DFT results

Task: estimate the GGA-PBEsol result for randomly placed Ru vacancies in Ru2Al3 (I4/mmm) (3.0 per 100 lattice sites, or 8% of the Ru sites).
Answer: typical Ru–Ru NN distance 3.01 Å, typical distance d(Ru–Al) to the closest Al atom 2.50 Å and typical Al–Al NN distance 2.70 Å

Task: estimate the GGA-PBEsol result for a random distribution of ruthenium vacancies in ruthenium aluminide (Pm-3m) (concentration 12% on the ruthenium sublattice, 6.1 per 100 sites overall).
Answer: typical Ru–Ru NN distance 2.94 Å, typical distance d(Ru–Al) to the closest Al atom 2.55 Å and typical Al–Al NN distance 2.93 Å